Computed values

film of LiF(100) [Fm-3m] on Rb₂PtS₂(011) [Immm]
functional: r2SCAN+rVV10
work of separation (WoS): 0.308 J/m^2
minimum distance across the interface d_min: 2.83 angstrom
dipole-induced potential shift at the interface: 0.310 eV

film of Cr(100) [Im-3m] on Ti₃Al(10-10) [P6₃/mmc]
functional: r2SCAN+rVV10
work of separation (WoS): 3.79 J/m^2
minimum distance across the interface d_min: 2.51 angstrom
interfacial contact potential: -0.386 eV

film of Nb₅Si₃(110) [I4/mcm] on NiSi₃P₄(102) [I-42m]
functional: r2SCAN+rVV10
remark: this method failed a lab check: work of separation
work of separation (WoS): 3.24 J/m^2

Re(0001) on MoN(10−10) (δ-MoN structure)
functional: r2SCAN+rVV10
interfacial cleavage energy: 3.77 J/m^2
work of adhesion (limited to the metal's work of cohesion): 3.77 J/m^2
contact angle θ: 79.8 deg
interfacial separation: 1.63 angstrom

Fm-3m PbSe(110) on Fd-3m Si(110), fit 2
functional: r2SCAN+rVV10
work of separation (WoS): 1.23 J/m^2
minimum distance across the interface d_min: 2.32 angstrom
dipole-induced potential shift at the interface: -0.942 eV

film of Ba₂ZnN₂(101) [I4/mmm] on HfS₂(0001) [P-3m1]
functional: r2SCAN+rVV10
work of separation (WoS): 0.719 J/m^2
minimum distance across the interface d_min: 3.20 angstrom
dipole-induced potential shift at the interface: -3.77 eV

film of MgAu(110) [Pm-3m] on NbTe₂(20-1) [C2/m]
functional: r2SCAN+rVV10
work of separation (WoS): 0.836 J/m^2
minimum distance across the interface d_min: 2.87 angstrom
interfacial contact potential: -0.871 eV

film of Nb₃Sn(111) [Pm-3n] on HfO₂(111) [Fm-3m]
functional: r2SCAN+rVV10
remark: this method failed a lab check: work of separation
work of separation (WoS): 1.93 J/m^2

film of LaH₂(110) [Fm-3m] on LaMg(110) [Pm-3m]
functional: r2SCAN+rVV10
work of separation (WoS): 1.50 J/m^2
minimum distance across the interface d_min: 2.43 angstrom
interfacial contact potential: -1.61 eV

film of ZrGeO₄(001) [I4₁/a] on Bi₂Se₃(0001) [R-3m]
functional: r2SCAN+rVV10
work of separation (WoS): 0.310 J/m^2
minimum distance across the interface d_min: 3.06 angstrom
dipole-induced potential shift at the interface: 0.139 eV

film of SrGa₄O₇(100) [C2/c] on SrAl₄O₇(100) [C2/c]
functional: r2SCAN+rVV10
work of separation (WoS): 2.68 J/m^2
minimum distance across the interface d_min: 1.74 angstrom
dipole-induced potential shift at the interface: -0.114 eV

film of RbTmS₂(0001) [R-3m] on BaSnO₃(100) [Pm-3m], lattice match 2
functional: r2SCAN+rVV10
work of separation (WoS): 0.611 J/m^2
minimum distance across the interface d_min: 2.91 angstrom
dipole-induced potential shift at the interface: -2.59 eV

film of CdSe(110) [F-43m] on CaSnO₃(01-12) [R-3]
functional: r2SCAN+rVV10
work of separation (WoS): 0.585 J/m^2
minimum distance across the interface d_min: 2.25 angstrom
dipole-induced potential shift at the interface: 1.08 eV

P-62m Pd2Si(11-21) on P-6m2 WN(0001)
functional: r2SCAN+rVV10
work of separation (WoS): 4.63 J/m^2
minimum distance across the interface d_min: 2.49 angstrom
interfacial contact potential: -0.256 eV

film of Au(111) [Fm-3m] on OsP₂(001) [Pnnm]
functional: r2SCAN+rVV10
remark: this method failed a lab check: work of separation
work of separation (WoS): 2.43 J/m^2

film of Al₄CO₄(010) [Cmc2₁] on PtF₄(010) [Fdd2]
functional: r2SCAN+rVV10
work of separation (WoS): 3.10 J/m^2
minimum distance across the interface d_min: 1.69 angstrom
dipole-induced potential shift at the interface: -3.54 eV

film of TaN(10-11) [P-62m] on SnO(001) [P4/nmm]
functional: r2SCAN+rVV10
remark: this method failed a lab check: work of separation
work of separation (WoS): 0.947 J/m^2

film of CuAl(001) [C2/m] on InSe(0001) [P-6m2]
functional: r2SCAN+rVV10
remark: this method failed a lab check: work of separation
work of separation (WoS): 0.715 J/m^2

Pnma PtSi(011) on R-3m Ba3V2O8(0001)
functional: r2SCAN+rVV10
remark: this method failed a lab check: work of separation
work of separation (WoS): 0.850 J/m^2

film of BaZrO₃(100) [Pm-3m] on NdSF(001) [P4/nmm]
functional: r2SCAN+rVV10
work of separation (WoS): 1.03 J/m^2
minimum distance across the interface d_min: 2.37 angstrom
dipole-induced potential shift at the interface: -2.06 eV

film of SrCuAs(10-12) [P6₃/mmc] on ScF₃(110) [Pm-3m]
functional: r2SCAN+rVV10
work of separation (WoS): 1.11 J/m^2
minimum distance across the interface d_min: 2.42 angstrom
dipole-induced potential shift at the interface: -2.00 eV

film of CaZn₂As₂(10-11) [P-3m1] on SrP(10-10) [P-62m]
functional: r2SCAN+rVV10
work of separation (WoS): 1.12 J/m^2
minimum distance across the interface d_min: 2.83 angstrom
dipole-induced potential shift at the interface: 0.906 eV

film of Na(110) [Im-3m] on TaNi₂(112) [I4/mmm], lattice match 4
functional: r2SCAN+rVV10
work of separation (WoS): 1.68 J/m^2
minimum distance across the interface d_min: 2.74 angstrom
interfacial contact potential: -1.53 eV

film of GeTe(110) [Fm-3m] on InGaAs₂(100) [P-4m2] [zincblende (110)]
functional: r2SCAN+rVV10
work of separation (WoS): 0.773 J/m^2
minimum distance across the interface d_min: 2.71 angstrom
dipole-induced potential shift at the interface: -0.0226 eV

film of Cr(110) [Im-3m] on Au(110) [Fm-3m], lattice match 2
functional: r2SCAN+rVV10
work of separation (WoS): 3.70 J/m^2
minimum distance across the interface d_min: 2.65 angstrom
interfacial contact potential: -0.124 eV

film of Ag(100) [Fm-3m] on As₂O₅(100) [P2₁2₁2₁], lattice match 2
functional: r2SCAN+rVV10
remark: this method failed a lab check: work of separation
work of separation (WoS): 1.55 J/m^2

film of AlAs(110) [F-43m] on FeAs₂(010) [Pnnm]
functional: r2SCAN+rVV10
work of separation (WoS): 0.876 J/m^2
minimum distance across the interface d_min: 2.44 angstrom
dipole-induced potential shift at the interface: -0.491 eV

film of Hf(10-10) [P6₃/mmc] on RhSi(100) [P2₁3]
functional: r2SCAN+rVV10
work of separation (WoS): 3.90 J/m^2
minimum distance across the interface d_min: 2.59 angstrom
interfacial contact potential: -0.644 eV

Li₂O(110) covered by Cu(111)
functional: r2SCAN+rVV10
remark: this method failed a lab check: a work of adhesion's change between two substrates
interfacial cleavage energy: 1.11 J/m^2
work of adhesion (limited to the metal's work of cohesion): 1.11 J/m^2
contact angle θ: 114 deg

Pm-3m NiAl(110) on Pm-3m RbMnF3(110)
functional: r2SCAN+rVV10
remark: this method failed a lab check: work of separation
work of separation (WoS): 0.956 J/m^2

film of Mg(10-10) [P6₃/mmc] on CuBS₂(101) [I-42d]
functional: r2SCAN+rVV10
remark: this method failed a lab check: work of separation
work of separation (WoS): 1.34 J/m^2

MoN(0001) covered by Fe(110)
functional: r2SCAN+rVV10
interfacial cleavage energy: 4.28 J/m^2
work of adhesion (limited to the metal's work of cohesion): 4.28 J/m^2
contact angle θ: 59.5 deg
interfacial separation: 1.20 angstrom